Simulation summary

rhombohedral SbSeCl [R$\bar{3}$m, rhombohedral], free-standing 2D crystal, 1 layer; r²SCAN+D4; computed smallest direct gap: 1.992 eV
trigonal Pd$_{2}$Ag$_{7}$ [P$\bar{3}$1m, trigonal], In at the Ag position (next to 10 Ag and 2 Pd), 1 in 21; PBEsol (remark: doubtful); density of states within about 0.4 eV of the Fermi energy: 0.390 states/eV per atom
monoclinic BaS$_{2}$(010) surface [C2/c, monoclinic], 9.4 Å film; PET-OMAD-S (machine-learned potential); surface energy σ: 0.58 J/m²
tetragonal Fe$_{3}$RhCo$_{2}$(110) surface [P4/mmm, tetragonal], 6.0 Å film; PBEsol; electron work function: 4.94 eV
orthorhombic ordered Sn$_{0.5}$Ge$_{0.5}$N [Ima2, orthorhombic], Al at the Sn position, 1 in 8; LDA (remark: doubtful); cell spin magnetic moment: 0.183 Bohr magnetons; largest on-site spin moment: 0.069 Bohr magnetons
monoclinic PdAu$_{3}$In$_{2}$ [C2/m, monoclinic]; PBEsol; shortest interatomic contact: 2.756 Å
cubic Cu$_{3}$Si [Pm$\bar{3}$m, cubic]; r²SCAN+rVV10 (remark: doubtful: it includes the strain energy of another functional's geometry); formation enthalpy: -0.05 eV per atom; vs expt.: Cu3Si (phase not stated): formation enthalpy -13.6 kJ/mol
monoclinic FePt$_{3}$Ga(100) surface [C2/c, monoclinic], 4.4 Å film; PBEsol; net spin moment: 0.78 Bohr magnetons per atom
orthorhombic Ag$_{2}$GeS$_{3}$(100) surface [Imm2, orthorhombic], 7.6 Å film; PBEsol; conduction band minimum below the vacuum level: 4.87 eV
TiAl6 [C2/m], (100) surface, 9.5 Å film; r2SCAN; electron work function: 3.97 eV
MnSnSe4, neutral Se-on-Sn antisite in a sheet, 36-atom cell; HSE06; density of states within about 0.4 eV of the Fermi energy: 0.089 states/eV per atom; spin polarization ratio near the Fermi energy: 25.72 %; cell spin magnetic moment: 17.97 Bohr magnetons; largest on-site spin moment: 3.544 Bohr magnetons
KNa2VO4 [I-42m], Ba substituting for Na, 1 in 8; r²SCAN+D3(BJ)-ATM; cell spin magnetic moment: 1 Bohr magnetons; largest on-site spin moment: 0.202 Bohr magnetons
cubic Ca2CoWO6 [Fm-3m]; PBEsol (remark: doubtful: the cell isn't fully relaxed); computed electronic band gap: 0.00 eV
tetragonal HfZr$_{3}$CN$_{3}$ [P4mm, tetragonal], neutral Zr-site vacancy (next to 4 C and 2 N), 32-atom cell; r2SCAN; average outward relaxation of the first-neighbor shell around the defect: 0.075 Å; greatest distance moved by any host atom: 0.160 Å
hexagonal ZrFeSb(10$\bar{1}$0) surface [P6$_{3}$mc, hexagonal], 11.2 Å film; GAM; electron work function: 4.00 eV
tetragonal La$_{3}$Pd$_{2}$Si$_{2}$N$_{3}$ [I4/mmm, tetragonal], Ga at the Si position, 1 in 10; HSEsol; density of states within about 0.4 eV of the Fermi energy: 0.259 states/eV per atom
tetragonal NbW$_{2}$Ge$_{2}$Si$_{4}$(110) surface [I4mm, tetragonal], 9.2 Å film; r²SCAN+SOC; electron work function: 4.25 eV
Ti6V2CN3 [Cm]; r²SCAN+rVV10; density of states within about 0.4 eV of the Fermi energy: 0.611 states/eV per atom
orthorhombic HfAgZn$_{14}$ [Amm2, orthorhombic], neutral antisite Ag on the Zn sublattice (next to 12 Zn), 32-atom cell, from the pure elements; optB88-vdW (remark: doubtful: it includes the strain energy of another functional's geometry); formation enthalpy: -0.04 eV
cubic AgAuSn [F$\bar{4}$3m, cubic]; r2SCAN; computed electronic band gap: 0.00 eV
monoclinic MoVS$_{3}$Se [Pm, monoclinic], free-standing 2D crystal, 1 layer; BEEF-vdW; density of states within about 0.2 eV of the Fermi energy: 0.624 states/eV per atom
rhombohedral Ru$_{6}$Pt(11$\bar{2}$0) surface [R$\bar{3}$m, rhombohedral], 5.4 Å film; r²SCAN+SOC (remark: doubtful: it includes the strain energy of another functional's geometry); surface energy σ: 2.84 J/m²
tetragonal WCrB$_{2}$(110) surface [I4$_{1}$md, tetragonal], 5.3 Å film; PBEsol; electron work function: 4.94 eV
SrLaCu2As2 [P-3m1]; PBEsol; compression modulus: 78 GPa
monoclinic NbTi$_{2}$Te$_{2}$Se$_{4}$ [C2/m, monoclinic]; r²SCAN+SOC (remark: doubtful: it includes the strain energy of another functional's geometry); ΔH$_{mix}$ relative to NbTi$_{2}$Te$_{6}$ (C2/m) and NbTi$_{2}$Se$_{6}$ (C2/m): 3.540 meV per atom
orthorhombic Hf$_{3}$Zr$_{6}$N [Cmc2$_{1}$, orthorhombic]; LDA (remark: doubtful: it includes the strain energy of another functional's geometry); formation enthalpy: -0.43 eV per atom
monoclinic ordered W$_{0.4}$Mo$_{0.6}$S$_{1.2}$Se$_{0.8}$ [Cm, monoclinic], free-standing 2D crystal, 2 layers; EV93; computed smallest direct gap: 1.553 eV
Pd4Cu5 [I4/mmm], (110) surface, 11.3 Å film; r²SCAN+D3(BJ); electron work function: 4.79 eV
tetragonal YCuBC [P4/nmm, tetragonal]; SevenNet-0 (machine-learned potential); wavenumber of the lowest-lying optical phonon at the Brillouin zone centre (negative if imaginary): 104.9 cm-1
Pd3In2As [Cmc21], (010) surface, 10.2 Å film; PBEsol; surface energy σ: 1.00 J/m²
orthorhombic PbFe$_{2}$HfO$_{6}$ [Pmn2$_{1}$, orthorhombic]; r2SCAN (remark: not the ground state); computed electronic band gap: 0.63 eV
rhombohedral NbAu$_{2}$Ag(11$\bar{2}$0) surface [R3m, rhombohedral], 7.3 Å film; HSE06 (remark: doubtful: it includes the strain energy of another functional's geometry); surface energy σ: 1.31 J/m²